Computed values

| crystal | symmetry | system | theory | remark | result |
|---|---|---|---|---|---|
| Ca-doped InP (F-43m, 6.25% of In sites substituted, 1.2×10²¹ cm⁻³) | - | periodic array of neutral dopants, at the undoped r2SCAN+rVV10 lattice, no spin-orbit coupling | HSE06 on r2SCAN geometries | not checked against measurements | Fermi level position below the valence band maximum of the undoped host at the same hole concentration with a jellium background 0.289 eV |
| SiF4 adsorbed on bare Al(111) | - | coverage 0.91 per nm², intact | vdW-DF2 | the same calculation in r2SCAN+rVV10 missed its lab check | adsorption energy (negative if bound) -0.22 eV |
| m-WO3(001)-supported Mo_3 cluster (bare support) | - | lowest form found, unreacted with the surface | r2SCAN+rVV10 | this method missed its lab check; an atom lies within the surface; may include a change of the surface itself; includes a change of depth between the clusters; rests on an intact structure that is metastable against reacting with the surface | adatom detachment energy (one atom, final state an isolated adatom) -0.13 eV |
| amorphous In-Zn oxide (In:Zn = 5:1) | - | O atom (bonded to 3 In and 1 Zn at 2.02 to 2.20 Å), defect-free, quenched sample 4 | r2SCAN with semicore states | such values missed their lab check; a learned potential made the glass | C_Q (e²qQ/h) of ¹⁷O 2.44 MHz |
| hydroxylated monoclinic ZrO2(-111), with 4.5 bridging OH per nm² | - | C atom (bonded to 3 H and Si; one of 3 alike) of intact adsorbed SiHMe3, coverage 0.75 per nm² | PBEsol ΔSCF on r2SCAN+rVV10 geometries | its lab check passed, but had no case like this | C 1s core-level binding energy (CLBE, from the surface's pre-adsorption vacuum level, aligned to one measured peak) 289.36 eV |
| reaction RuCl4* + H* → RuCl3* + HCl* on Ru/Si-terminated CsCl-type RuSi(110) precovered with 12.3 H per nm² | - | 0.97 nm² cell | RPBE//rev-vdW-DF2 | the surface itself rearranges; the layer rearranges into a higher form than its reference, and a lower one may exist | activation barrier from reactants adsorbed at infinite separation 0.08 eV |
| Mn diffusion in bulk Cu | - | - | r2SCAN+rVV10 | the same calculation in r2SCAN missed its lab check | total activation energy for diffusion 2.01 eV |
| inverse spinel zinc orthostannate | P4_122 | Ag interstitial defect | G0W0 from r2SCAN + r2SCAN relaxation energies | a lower state may be missing; less sure for a partly filled d or f shell; the host's gap may be too narrow; not converged with the cell's size; not checked against measurements | (2+/+) CTL above the VBM 0.78 eV |
| Ta-site Y in amorphous Ta50Si20N30 | - | mean over sites | RPBE on r2SCAN geometries | not checked against measurements; a learned potential made the glass; sites were chosen for an easy hop of the host's atom | binding energy to a neighboring Ta vacancy (positive = attractive) 0.76 eV; energy barrier for hopping into an adjacent Ta vacancy 0.65 eV; ΔQ relative to Ta self-diffusion (ΔE_m − E_b, vacancy mechanism, E_b > 0 for attraction) -1.72 eV |
| α-cristobalite SiO2(101) with a surface fluorine density of 4.9 nm⁻² | - | etch step (*O)2SiF2 + CF3(g) → (*O)SiF2• + *OCF3 (CF3• breaking the Si-O back bond, from the O side; once the site has reacted with 1 HF), 1.63 nm² cell | r2SCAN+rVV10 | other bonds change too | zero-point energy term ΔZPE in the reaction barrier from the adsorbed state -0.05 eV; zero-point energy correction to the TS energy with respect to the isolated reactants -0.03 eV; ΔE_ZPE for forming the product from the separated reactants 0.04 eV |
| Mo2N | I41/amd | Os migration by the interstitial mechanism | r²SCAN | - | net Bader charge of the Os atom in the transition state -0.41 e; Os magnetic moment at the saddle point 0 μB; saddle-point relaxation volume 22.2 Å³; d_min(Os-N) at the TS 2.06 Å; d_min(Os-Mo) at the TS 2.26 Å |
| TaN | P-62m | Ar trapped at a vacancy of N, Ar next to 5 Ta and 4 N | r²SCAN | - | Ar vibrational energy ħω (lowest of three modes, frozen host lattice) 32 meV; second-lowest of the three local vibrational mode energies of Ar (host atoms fixed) 38 meV; highest of the three localised-mode energies of argon (frozen host) 46 meV |
| wurtzite gallium(III) nitride | P6_3mc | F–Mg complex (F(i)–Mg(Ga)), charge 0, Cs symmetry, local vibrational mode: the 3rd highest of 6, mostly of atoms other than the defect's F and Mg | r²SCAN | may lie within the host's longitudinal optical band | modal KE fraction (N neighbour, 1.98 Å from defect Mg) 0.35; modal KE fraction (N neighbour, 1.99 Å from defect Mg) 0.15; mode kinetic energy fraction on the defect Mg 0.07; modal KE fraction (N neighbour, 2.02 Å from defect Mg) 0.05 |
| amorphous mixed oxide of indium, gallium and zinc in the atomic proportions 2:3:1 | - | O atom (of a hydroxyl; neighbours Ga at 2.03 Å (which has 5 O), Ga at 2.05 Å (6 O), Ga at 2.28 Å (6 O); H at 0.978 Å; 0.98 Å from the defect) at interstitial H (charge +1; as a hydroxyl; nearest metals Ga at 2.4 Å, Ga at 2.5 Å, In at 2.7 Å, Ga at 2.9 Å and Ga at 3.0 Å), 1 eV broadening, energy scale calibrated to ZnO's measured peak | r2SCAN with a full core hole | such values missed their lab check; a learned potential made the glass | onset energy of the oxygen K-edge NEXAFS spectrum at the 0.25 Mb level 534.46 eV; center of gravity of the O K-edge absorption from 528 to 548 eV 539.51 eV; O K-edge XAS peak position (1st of 2 peaks) 536.4 eV; O K-edge XAS peak position (peak 2 of 2) 540.6 eV |
| Zr in place of one Mo atom 2.3 Å below the Mo/Si-terminated tetragonal MoSi2(110) surface | - | - | rev-vdW-DF2 | this method missed its lab check on pure metals | substitution energy of Zr for Mo relative to bulk Zr and bulk Mo 0.74 eV; energy change on moving the impurity to this site from an equivalent site 4.6 Å below the surface -0.16 eV |
| coherently strained Si0.5Ge0.5 on (001) silicon | - | Ge atom (bonded to 2 Si at 2.41 Å and 1 Ge at 2.58 Å; 2.1 Å from the defect's centre; 0.6 Å into the Si0.5Ge0.5 from the interface) at a Ge vacancy (charge 0; 2.1 Å into the Si0.5Ge0.5 from the interface) in a stack | r2SCAN ΔSCF on HSE06 geometries | atoms' shifts narrowly missed their lab check; one small model of the interface | ΔE_B(Ge 2p) relative to the same atom in the defect-free system -0.25 eV |